Calculated properties

- α-cristobalite SiO2(101) slab bearing 4.9 single silanols (≡Si-OH) per square nanometer of surface, band of the symmetric C-H stretch of CH3 bonded to O (2 modes per cell) at the reacting site after the step O-Hf(OMe)3* + H2S → O-Hf(OMe)2(SH)* + MeOH (earlier: Hf(OMe)4 monomer binds at O-H and loses OMe as MeOH), A_cell = 1.6 nm²: rev-vdW-DF2 (remark: not checked against measurements; the product may have lower forms) infrared intensity per cell for polarization perpendicular to the surface 28 km/mol
- gaseous GeF4(py), name: tetrafluoro(pyridine)germanium: G0W0@ωB97X-D3(BJ)//ωB97X-D3(BJ) binding energy of occupied level 19 counted down from the HOMO, degenerate levels counted once 19.8 eV
- diamond-cubic Ge (#227), S_{Ge}-Al_{Ge} complex, total magnetic moment 1 μB for q = 0 and 0 μB for q = -1: DD-r2SCAN (remark: it has rearranged away from the named sites; one vibration describes it poorly; such barriers missed their lab check, and real ones can be far lower) classical barrier to electron trapping by the defect in charge state 0, from configuration-coordinate curves 0.07 eV
- inverse spinel Zn2SnO4 (#91), Ni_{Sn} center: r2SCAN with HSE06 band edges (remark: this method missed its lab check on levels) ZPL position for hole capture by a center of charge -1 2.25 eV, relaxation energy E_rel (hole capture, initial charge -1) 0.82 eV, average vibrational quantum for hole capture by a center of charge -1 51 meV, HR factor S, lower limit (h⁺ capture, charge state -1) 16.1, ΔE_b (classical, nonradiative hole capture, q = -1) 0.63 eV, photoluminescence linewidth at 300 K for recombination of a valence-band hole with the defect in charge state -1 0.55 eV